Simulation summary

[WC] IrPdSi2 (Pmm2), constrained to the IrNiSi2 lattice: density of states within about 0.2 eV of the Fermi level = 0.265 states/eV per atom, mean Fermi velocity = 5.886 10⁵ m/s